rVV10 predicts that triclinic C6H12AgN2O8 (#2) (at 2 GPa) (remark: doubtful: the average over energy may be far from the value at the Fermi level itself, and can even change the other way) has a DOS near EF (about ±0.4 eV) of 0.097 states/eV per atom. PBEsol gives monoclinic CsH3Cd2S2O10 (#12) a bulk elastic modulus of 36 GPa.